tetragonal In$_{2}$Al$_{3}$As$_{4}$Bi (space group I-4m2, no. 119) by PET-MAD-S 1.6 (machine-learned potential) => bulk modulus 58 GPa
C8H7BrO2 (space group P-1), at 8 GPa by r2SCAN+D4 => average electron effective mass 3.27 m_e
Fe4Pt5Ni (space group P4/mmm) by r2SCAN => cell volume per atom 13.8 Å3/atom
rhombohedral Ca$_{3}$Sn$_{2}$GeF$_{18}$ (space group R32, no. 155) by PBEsol => cell volume per atom 14.7 Å3/atom
CaIn2I4 (space group C2/m) by r2SCAN => hole conductivity effective mass (directional harmonic mean) 1.555 m_e, Hill-averaged shear modulus G$_{H}$ 5.08 GPa, Young's modulus (Voigt–Reuss–Hill average) 12.98 GPa, ν$_{VRH}$ 0.278, longitudinal sound velocity v$_{l}$ (polycrystalline) 1.938 km s⁻¹
monoclinic rubidium ruthenium oxide Rb$_{4}$RuO$_{4}$ (space group C2/m, no. 12) by LDA (remark: doubtful: it includes the strain energy of another functional's geometry) => ΔE$_{f}$ -1.46 eV per atom
tetragonal intermetallic Al$_{4}$Ni$_{3}$Ag (space group P-4m2, no. 115), +0.8% uniaxial deformation along [001] by HSE06 => calculated band gap 0.00 eV
cubic intermetallic RuCu (space group Pm-3m, no. 221) by revTPSS => electronic density of states near the Fermi level (within about 0.2 eV) 1.318 states/eV per atom, avg. Fermi velocity v$_{F}$ 3.623 10⁵ m/s